With DSH, we obtain for RbSbF4 (space group C2) a theoretical minimum direct band gap of 8.094 eV.
With HSE06, we obtain for CaSb<sub>2</sub>RuO<sub>6</sub> (space group R3, No. 146) (uniaxial strain ∥ [0001]: -1.5%) a volume of 15.4 Å^3/atom.
With r2SCAN, we obtain for Zn<sub>3</sub>Zr<sub>2</sub>Hf (space group P4/mmm, No. 123) an average DOS within approximately ±0.4 eV of the Fermi level of 0.408 states/eV per atom.
Calculations on SnCd4S2Te3 (space group I4mm) with PBEsol yield a volume of 25.2 Å^3/atom.